DFT results

At the v2-sregTM level, the (110) surface of HfRhPdSn (F-43m) (4.6 Å film) shows a DOS within ~0.2 eV of EF of 0.794 states/eV per atom.

At the DFT (LDA) level, the ordered Ta₀.₅Nb₀.₅Co (010) surface (P2₁/m) (d_slab = 7.8 Å) shows a DOS within ~0.2 eV of EF of 1.008 states/eV per atom.